Simulation summary

N2 on W(110) precovered with 0.5 ML O in threefold hollow sites, (2×1) cell, undissociated, 0.88 molecules/nm² / vdW-DF2 / shortest adsorbate–surface N–W distance 2.24 Å